Simulation summary

| crystal | symmetry | case | method | remark | result |
|---|---|---|---|---|---|
| Ta | Im-3m | free-standing 0.65 nm diameter [100] nanowire, 6 atoms per repeat, 300 K, current along the wire | r²SCAN | not checked against measurements | conductance in the ballistic limit 7.70 G₀; ballistic electrical conductance divided by cross-section area 1.82 ×10¹⁵ S/m²; Sharvin conductance per unit area relative to the bulk value 1.03; relative conductivity σ/σ_bulk (constant-τ approximation, same τ for both) 0.991 |
| RuAl | Pm-3m | free-standing 0.82 nm diameter [100] nanowire, 12 atoms per repeat, as Al6Ru6, 300 K, current along the wire | PBEsol on rescaled r2SCAN geometries | not checked against measurements; functionals differ widely on its moments | conductance in the ballistic limit 8.15 G₀; ballistic electrical conductance divided by cross-section area 1.19 ×10¹⁵ S/m²; Sharvin conductance per unit area relative to the bulk value 0.928; relative conductivity σ/σ_bulk (constant-τ approximation, same τ for both) 0.738; ratio of majority-spin to total ballistic conductance 52 % |
| NiAl | Pm-3m | free-standing 1.29 nm diameter [100] nanowire, 32 atoms per repeat, as Al16Ni16, 300 K, current along the wire | PBEsol on rescaled r2SCAN geometries | not checked against measurements | conductance in the ballistic limit 15.3 G₀; ballistic electrical conductance divided by cross-section area 0.905 ×10¹⁵ S/m²; Sharvin conductance per unit area relative to the bulk value 0.909; relative conductivity σ/σ_bulk (constant-τ approximation, same τ for both) 0.590 |
| Al3Sc | Pm-3m | free-standing 1.73 nm diameter [100] nanowire, 56 atoms per repeat, as Al42Sc14, 300 K, current along the wire | PBEsol on rescaled r2SCAN geometries | not checked against measurements | conductance in the ballistic limit 10.1 G₀; ballistic electrical conductance divided by cross-section area 0.338 ×10¹⁵ S/m²; Sharvin conductance per unit area relative to the bulk value 0.579; relative conductivity σ/σ_bulk (constant-τ approximation, same τ for both) 0.347 |
| TiSi₂ | No. 70 | isolated [100] wire in vacuum, 0.47 nm in diameter,, a < b < c setting, 6 atoms per wire unit cell, composition Ti₂Si₄, T = 300 K, transport along the wire axis | PBEsol on rescaled r2SCAN geometries | not checked against measurements; partly reconstructed from the ideal cut; another spin state competes | G_ball (ΔEF = -0.2 eV) 0.632 G₀; G_ball (ΔEF = -0.1 eV) 1.18 G₀; G_ball (ΔEF = +0.1 eV) 1.10 G₀; G_ball (ΔEF = +0.2 eV) 1.66 G₀ |
| RhSi | No. 198 | isolated [110] wire in vacuum, 0.59 nm in diameter,, longitudinal transport at 300 K, one 14-atom Rh₇Si₇ unit per period | RPBE on rescaled r2SCAN geometries | not checked against measurements | conductance in the ballistic limit 1.63 G₀; ballistic electrical conductance divided by cross-section area 0.454 ×10¹⁵ S/m²; Sharvin conductance per unit area relative to the bulk value 4.37; relative conductivity σ/σ_bulk (constant-τ approximation, same τ for both) 3.71 |
| Ag | No. 225 | isolated [111] wire in vacuum, 0.56 nm in diameter,, periodic cell of 10 atoms, current parallel to the wire, at 300 K | r²SCAN | not checked against measurements; partly reconstructed from the ideal cut | G_ball (ΔEF = -0.2 eV) 3.00 G₀; G_ball (ΔEF = -0.1 eV) 3.00 G₀; G_ball (ΔEF = +0.1 eV) 3.00 G₀; G_ball (ΔEF = +0.2 eV) 2.95 G₀ |
| Al | No. 225 | isolated [100] wire in vacuum, 2.11 nm in diameter,, periodic cell of 88 atoms, current parallel to the wire, at 300 K | PBEsol on rescaled r2SCAN geometries | not checked against measurements; the k-mesh may miscount a channel | conductance in the ballistic limit 47.2 G₀; ballistic electrical conductance divided by cross-section area 1.03 ×10¹⁵ S/m²; Sharvin conductance per unit area relative to the bulk value 0.666; relative conductivity σ/σ_bulk (constant-τ approximation, same τ for both) 0.534 |
| NbAs | No. 109 | isolated [100] wire in vacuum, 0.81 nm in diameter,, longitudinal transport at 300 K, one 10-atom Nb₅As₅ unit per period | r²SCAN | not checked against measurements; very sensitive to the Fermi level | G_ball (ΔEF = -0.2 eV) 2.24 G₀; G_ball (ΔEF = -0.1 eV) 2.01 G₀; G_ball (ΔEF = +0.1 eV) 3.77 G₀; G_ball (ΔEF = +0.2 eV) 3.97 G₀ |
| Ir | Fm-3m | free-standing 0.63 nm diameter [110] nanowire, 6 atoms per repeat, 300 K, current along the wire | PBEsol + non-self-consistent spin-orbit coupling on rescaled r2SCAN geometries | not checked against measurements; the relaxation wasn't fully converged; functionals differ widely on its moments | G_ball (ΔEF = -0.2 eV) 7.14 G₀; G_ball (ΔEF = -0.1 eV) 5.66 G₀; G_ball (ΔEF = +0.1 eV) 6.16 G₀; G_ball (ΔEF = +0.2 eV) 6.59 G₀ |
| Au | No. 225 | isolated [111] wire in vacuum, 0.56 nm in diameter,, periodic cell of 10 atoms, current parallel to the wire, at 300 K | PBEsol + non-self-consistent spin-orbit coupling on rescaled r2SCAN geometries | not checked against measurements; partly reconstructed from the ideal cut | conductance in the ballistic limit 3.00 G₀; ballistic electrical conductance divided by cross-section area 0.966 ×10¹⁵ S/m²; Sharvin conductance per unit area relative to the bulk value 1.13; relative conductivity σ/σ_bulk (constant-τ approximation, same τ for both) 0.957 |
| IrAl | Pm-3m | free-standing 0.96 nm diameter [100] nanowire, 16 atoms per repeat, as Al8Ir8, 300 K, current along the wire | PBEsol + non-self-consistent spin-orbit coupling on rescaled r2SCAN geometries | not checked against measurements | G_ball (ΔEF = -0.2 eV) 8.98 G₀; G_ball (ΔEF = -0.1 eV) 7.99 G₀; G_ball (ΔEF = +0.1 eV) 6.58 G₀; G_ball (ΔEF = +0.2 eV) 7.00 G₀ |
| MoP | No. 187 | isolated [0001] wire in vacuum, 0.96 nm in diameter,, longitudinal transport at 300 K, one 16-atom Mo₈P₈ unit per period | RPBE on rescaled r2SCAN geometries | not checked against measurements; functionals differ widely on its moments | conductance in the ballistic limit 4.54 G₀; ballistic electrical conductance divided by cross-section area 0.479 ×10¹⁵ S/m²; Sharvin conductance per unit area relative to the bulk value 0.650; relative conductivity σ/σ_bulk (constant-τ approximation, same τ for both) 0.244; ratio of majority-spin to total ballistic conductance 49 % |
| PtAl | No. 198 | isolated [110] wire in vacuum, 1.2 nm in diameter,, longitudinal transport at 300 K, one 54-atom Al₂₇Pt₂₇ unit per period | RPBE on rescaled r2SCAN geometries | not checked against measurements | G_ball (ΔEF = -0.2 eV) 2.96 G₀; G_ball (ΔEF = -0.1 eV) 3.08 G₀; G_ball (ΔEF = +0.1 eV) 3.44 G₀; G_ball (ΔEF = +0.2 eV) 3.32 G₀ |
| RhAl | No. 221 | isolated [100] wire in vacuum, 1.84 nm in diameter,, longitudinal transport at 300 K, one 60-atom Al₃₀Rh₃₀ unit per period | RPBE on rescaled r2SCAN geometries | not checked against measurements | G_ball (ΔEF = -0.2 eV) 19.5 G₀; G_ball (ΔEF = -0.1 eV) 17.0 G₀; G_ball (ΔEF = +0.1 eV) 17.8 G₀; G_ball (ΔEF = +0.2 eV) 18.5 G₀ |
| ZrN | No. 225 | isolated [110] wire in vacuum, 0.43 nm in diameter,, longitudinal transport at 300 K, one 4-atom Zr₂N₂ unit per period | r²SCAN | not checked against measurements; magnetic here, unlike the bulk, perhaps spuriously; gapped, so only thermal carriers conduct and the value is very unsure | conductance in the ballistic limit 0.000 G₀; ballistic electrical conductance divided by cross-section area 0.000 ×10¹⁵ S/m²; Sharvin conductance per unit area relative to the bulk value 0.000; relative conductivity σ/σ_bulk (constant-τ approximation, same τ for both) 0.000 |
| TaAs | No. 109 | isolated [110] wire in vacuum, 1.28 nm in diameter,, longitudinal transport at 300 K, one 36-atom Ta₁₈As₁₈ unit per period | PBEsol + non-self-consistent spin-orbit coupling on rescaled r2SCAN geometries | not checked against measurements; partly reconstructed from the ideal cut; the k-mesh may miscount a channel | G_ball (ΔEF = -0.2 eV) 4.97 G₀; G_ball (ΔEF = -0.1 eV) 4.60 G₀; G_ball (ΔEF = +0.1 eV) 3.82 G₀; G_ball (ΔEF = +0.2 eV) 2.87 G₀ |
| Ru | P63/mmc | free-standing 0.64 nm diameter [0001] nanowire, 10 atoms per repeat, 300 K, current along the wire | r²SCAN | not checked against measurements; magnetic here, unlike the bulk, perhaps spuriously | G_ball (ΔEF = -0.2 eV) 4.50 G₀; G_ball (ΔEF = -0.1 eV) 2.82 G₀; G_ball (ΔEF = +0.1 eV) 2.70 G₀; G_ball (ΔEF = +0.2 eV) 4.22 G₀ |
| Os | No. 194 | isolated [21̄1̄0] wire in vacuum, 1.53 nm in diameter,, periodic cell of 36 atoms, current parallel to the wire, at 300 K | RPBE on rescaled r2SCAN geometries | not checked against measurements | G_ball (ΔEF = -0.2 eV) 32.3 G₀; G_ball (ΔEF = -0.1 eV) 34.1 G₀; G_ball (ΔEF = +0.1 eV) 32.9 G₀; G_ball (ΔEF = +0.2 eV) 28.5 G₀ |
| Pt | No. 225 | isolated [100] wire in vacuum, 0.44 nm in diameter,, periodic cell of 4 atoms, current parallel to the wire, at 300 K | r2SCAN on rescaled PBEsol geometries | not checked against measurements | G_ball (ΔEF = -0.2 eV) 2.37 G₀; G_ball (ΔEF = -0.1 eV) 3.71 G₀; G_ball (ΔEF = +0.1 eV) 4.00 G₀; G_ball (ΔEF = +0.2 eV) 4.00 G₀ |
| Mo3Al | Pm-3n | free-standing 0.42 nm diameter [111] nanowire, 8 atoms per repeat, as Al2Mo6, 300 K, current along the wire | RPBE on rescaled r2SCAN geometries | not checked against measurements; partly reconstructed from the ideal cut; functionals differ widely on its moments; its moments gain little, and may vanish with more k-points | G_ball (ΔEF = -0.2 eV) 1.03 G₀; G_ball (ΔEF = -0.1 eV) 0.811 G₀; G_ball (ΔEF = +0.1 eV) 0.811 G₀; G_ball (ΔEF = +0.2 eV) 1.27 G₀ |
| MoSi₂ | No. 139 | isolated [110] wire in vacuum, 0.95 nm in diameter,, longitudinal transport at 300 K, one 24-atom Mo₈Si₁₆ unit per period | r²SCAN | not checked against measurements; partly reconstructed from the ideal cut; magnetic here, unlike the bulk, perhaps spuriously; functionals differ widely on its moments; another spin state competes; the k-mesh may miscount a channel | conductance in the ballistic limit 3.61 G₀; ballistic electrical conductance divided by cross-section area 0.395 ×10¹⁵ S/m²; Sharvin conductance per unit area relative to the bulk value 3.51; relative conductivity σ/σ_bulk (constant-τ approximation, same τ for both) 1.56; ratio of majority-spin to total ballistic conductance 51 % |
| IrSi | Pnma | free-standing 0.47 nm diameter [010] nanowire, 4 atoms per repeat, as Ir2Si2, 300 K, current along the wire | PBEsol on rescaled r2SCAN geometries | not checked against measurements | G_ball (ΔEF = -0.2 eV) 1.23 G₀; G_ball (ΔEF = -0.1 eV) 1.03 G₀; G_ball (ΔEF = +0.1 eV) 1.98 G₀; G_ball (ΔEF = +0.2 eV) 2.01 G₀ |
| Co | No. 225 | isolated [100] wire in vacuum, 0.59 nm in diameter,, periodic cell of 9 atoms, current parallel to the wire, at 300 K | r2SCAN on rescaled PBEsol geometries | not checked against measurements; another spin state competes | conductance in the ballistic limit 4.89 G₀; ballistic electrical conductance divided by cross-section area 1.37 ×10¹⁵ S/m²; Sharvin conductance per unit area relative to the bulk value 1.09; relative conductivity σ/σ_bulk (constant-τ approximation, same τ for both) 0.867; ratio of majority-spin to total ballistic conductance 41 % |
| CoAl | No. 221 | isolated [111] wire in vacuum, 0.84 nm in diameter,, longitudinal transport at 300 K, one 24-atom Al₁₂Co₁₂ unit per period | GGA-PBEsol | not checked against measurements | conductance in the ballistic limit 7.08 G₀; ballistic electrical conductance divided by cross-section area 0.993 ×10¹⁵ S/m²; Sharvin conductance per unit area relative to the bulk value 2.26; relative conductivity σ/σ_bulk (constant-τ approximation, same τ for both) 1.36; ratio of majority-spin to total ballistic conductance 51 % |
| WC | No. 187 | isolated [101̄0] wire in vacuum, 0.97 nm in diameter,, longitudinal transport at 300 K, one 36-atom W₁₈C₁₈ unit per period | PBEsol + non-self-consistent spin-orbit coupling on rescaled r2SCAN geometries | not checked against measurements; a slightly lower magnetic state may exist | conductance in the ballistic limit 2.24 G₀; ballistic electrical conductance divided by cross-section area 0.235 ×10¹⁵ S/m²; Sharvin conductance per unit area relative to the bulk value 0.788; relative conductivity σ/σ_bulk (constant-τ approximation, same τ for both) 0.186 |
| Nb | No. 229 | isolated [100] wire in vacuum, 0.65 nm in diameter,, periodic cell of 6 atoms, current parallel to the wire, at 300 K | RPBE on rescaled r2SCAN geometries | not checked against measurements; functionals differ widely on its moments; its moments gain little, and may vanish with more k-points | G_ball (ΔEF = -0.2 eV) 7.30 G₀; G_ball (ΔEF = -0.1 eV) 7.66 G₀; G_ball (ΔEF = +0.1 eV) 6.31 G₀; G_ball (ΔEF = +0.2 eV) 9.04 G₀ |
| CoSi₂ | No. 225 | isolated [100] wire in vacuum, 1.64 nm in diameter,, longitudinal transport at 300 K, one 90-atom Co₃₀Si₆₀ unit per period | PBEsol on rescaled r2SCAN geometries | not checked against measurements; partly reconstructed from the ideal cut; the k-mesh may miscount a channel | conductance in the ballistic limit 7.02 G₀; ballistic electrical conductance divided by cross-section area 0.257 ×10¹⁵ S/m²; Sharvin conductance per unit area relative to the bulk value 0.319; relative conductivity σ/σ_bulk (constant-τ approximation, same τ for both) 0.0995 |
| PtSi | No. 62 | isolated [010] wire in vacuum, 0.86 nm in diameter,, longitudinal transport at 300 K, one 14-atom Pt₇Si₇ unit per period | PBEsol on rescaled r2SCAN geometries | not checked against measurements; partly reconstructed from the ideal cut | G_ball (ΔEF = -0.2 eV) 4.79 G₀; G_ball (ΔEF = -0.1 eV) 3.65 G₀; G_ball (ΔEF = +0.1 eV) 3.10 G₀; G_ball (ΔEF = +0.2 eV) 3.77 G₀ |
| TaSi₂ | No. 180 | isolated [21̄1̄0] wire in vacuum, 0.48 nm in diameter,, longitudinal transport at 300 K, one 6-atom Ta₂Si₄ unit per period | PBEsol + non-self-consistent spin-orbit coupling on rescaled r2SCAN geometries | not checked against measurements; partly reconstructed from the ideal cut; gapped, so only thermal carriers conduct and the value is very unsure | conductance in the ballistic limit 0.705 G₀; ballistic electrical conductance divided by cross-section area 0.303 ×10¹⁵ S/m²; Sharvin conductance per unit area relative to the bulk value 0.816; relative conductivity σ/σ_bulk (constant-τ approximation, same τ for both) 0.702 |
| TaN | No. 187 | isolated [101̄0] wire in vacuum, 1.23 nm in diameter,, longitudinal transport at 300 K, one 56-atom Ta₂₈N₂₈ unit per period | RPBE on rescaled r2SCAN geometries | not checked against measurements; very sensitive to the Fermi level; the k-mesh may miscount a channel | conductance in the ballistic limit 1.51 G₀; ballistic electrical conductance divided by cross-section area 0.0968 ×10¹⁵ S/m²; Sharvin conductance per unit area relative to the bulk value 2.34; relative conductivity σ/σ_bulk (constant-τ approximation, same τ for both) 0.653; ratio of majority-spin to total ballistic conductance 70 % |
| WSi₂ | No. 139 | isolated [001] wire in vacuum, 0.44 nm in diameter,, longitudinal transport at 300 K, one 9-atom W₃Si₆ unit per period | PBEsol on rescaled r2SCAN geometries | not checked against measurements; partly reconstructed from the ideal cut | conductance in the ballistic limit 1.72 G₀; ballistic electrical conductance divided by cross-section area 0.861 ×10¹⁵ S/m²; Sharvin conductance per unit area relative to the bulk value 5.71; relative conductivity σ/σ_bulk (constant-τ approximation, same τ for both) 3.73; ratio of majority-spin to total ballistic conductance 32 % |